Calculated properties

hexagonal Pt5Cu (P-62m, hexagonal); DFT-r2SCAN; density of electronic states g(E) within roughly 0.2 eV on either side of the Fermi level 1.565 states/eV per atom; relative total energy (Cmmm phase taken as zero) 98.49 meV/atom
Ag2ZnCl4 (C2); CAM-B3LYP; computed band gap 6.68 eV
Cd3ZnS4 (R-3m); DFT-r2SCAN; computed smallest direct gap 0.629 eV
tetragonal Ga2Al4P3Sb3 (P-4m2, tetragonal), ordered P-4m2 structure with 44% unlike-atom pairs; PET-MAD-S 1.6 (machine-learned potential); V/N 24.6 A^3/atom
Ag2HgSiSTe3 (Cm); MS-PBEl; computed smallest direct gap 0.503 eV
cubic AgPdSn (F-43m, cubic); DFT (LDA); K_0 118 GPa
tetragonal FeIr4In3 (P4/mmm, tetragonal); DFT (LDA); density of electronic states g(E) within roughly 0.2 eV on either side of the Fermi level 0.578 states/eV per atom; electron spin polarization in an energy window around E_F -24.50 %; maximum site-projected spin moment 2.988 μB
tetragonal GeSiC (I-4m2, tetragonal), (001) plane strained biaxially by +1.5%; DFT-r2SCAN; lattice parameter a 3.433 Å; c lattice constant 14.52 Å; density 4.375 g/cm^3; average nearest-neighbor distance ⟨d_NN⟩ 2.049 Å; minimum first-shell distance around C 1.991 Å; longest center-to-vertex distance in the C coordination polyhedron 2.044 Å